DFT results

AgAuCu2Sn2 (No. 107), -1% biaxial strain in the (100) plane by optB88-vdW -> density of states within about 0.2 eV of the Fermi level 0.336 states/eV per atom
TiS2 (titanium disulphide) (No. 186) by DFT-PBE -> density of states within about 0.2 eV of the Fermi level 0.181 states/eV per atom
Au5Sb (No. 155), -1.6% biaxial strain in the (0001) plane by PBE+D3(BJ) -> density of states within about 0.2 eV of the Fermi level 0.356 states/eV per atom
S3SeTaW (No. 156), +1% biaxial strain in the (0001) plane by LAK -> density of states within about 0.2 eV of the Fermi level 0.389 states/eV per atom
GaNi2Sb (No. 31) by WC -> density of states within about 0.2 eV of the Fermi level 0.317 states/eV per atom
NbW (No. 65), +0.75% uniaxial strain along [010] by DFT-r2SCAN -> density of states within about 0.2 eV of the Fermi level 0.644 states/eV per atom, mean Fermi velocity 7.284 10⁵ m/s, energy relative to the unstrained cell 0.363 meV/atom, uniaxial stress, positive in tension 0.861 GPa
TiN (titanium(III) nitride) by revTPSS -> density of states within about 0.2 eV of the Fermi level 0.412 states/eV per atom, mean Fermi velocity 7.221 10⁵ m/s
C2NbV (No. 187), -3% biaxial strain in the (0001) plane, other dimensions held by revPBE -> density of states within about 0.2 eV of the Fermi level 0.553 states/eV per atom, mean Fermi velocity 3.707 10⁵ m/s, energy relative to the unstrained cell 40.46 meV/atom, mean in-plane stress, positive in tension -22.37 GPa
S4SnV, two-dimensional (2D) nanosheet, -2% uniaxial strain in its plane, at right angles to a shortest lattice vector by DFT-PBE -> density of states within about 0.2 eV of the Fermi level 0.404 states/eV per atom, spin polarisation near the Fermi level 67.52 %, largest spin moment on one atom 0.774 μB
KO3Sn (No. 99) by DFT-PBEsol (remark: doubtful: the average over energy may be far from the value at the Fermi level itself, and can even change the other way) -> density of states within about 0.2 eV of the Fermi level 0.965 states/eV per atom
AsInPd5 (No. 123), +3% biaxial strain in the (001) plane by LAK -> density of states within about 0.2 eV of the Fermi level 0.205 states/eV per atom
WMo (Cmmm), -1.2% biaxial strain in the (001) plane by RPBE -> density of states within about 0.2 eV of the Fermi level 0.554 states/eV per atom, mean in-plane stress, positive in tension -5.881 GPa
AgCu2Ni (No. 3), +3% biaxial strain in the (001) plane by DFT-r2SCAN -> density of states within about 0.2 eV of the Fermi level 0.501 states/eV per atom
Cu3Rh (No. 65) by DFT-PBEsol -> density of states within about 0.2 eV of the Fermi level 0.718 states/eV per atom, mean Fermi velocity 3.845 10⁵ m/s
HfMoSe3Te (No. 156) by SCAN -> density of states within about 0.2 eV of the Fermi level 0.347 states/eV per atom
IrSi2Ti (No. 11), +2.25% uniaxial strain along [001], other dimensions held by DFT-PBE -> density of states within about 0.2 eV of the Fermi level 0.580 states/eV per atom